Calculated properties

Calculations on a gain peak (mostly the bend of CH bonded to two C and Ir) in the infrared difference spectrum (after less before, reacting groups only, field normal to the surface, 20 cm-1 line width) of the step O-H* + Ir(MeCp)(chd) → O-Ir(chd)* + MeCpH (chd = 1,3-cyclohexadiene) on alpha-cristobalite SiO2 (101) surface carrying 4.9 × 10¹⁴ single silanols/cm² (A_cell = 1.6 nm²) with r2SCAN+rVV10 (remark: such values missed their lab check in r2SCAN+rVV10; the product may have lower forms) yield a vibrational frequency in the harmonic approximation of 1084 cm-1.